Computed values

With r2SCAN+U+rVV10, we obtain for CuReO₄ (Pbcn) a magnetization M of 0.00 Bohr magnetons per atom. With r2SCAN+rVV10, we obtain for the Li₃TlGa₂O₆ (010) surface (Pc) an E_vac − E_VBM (semilocal DFT) of 6.18 eV and a semi-local DFT electron affinity (EA) of 4.48 eV.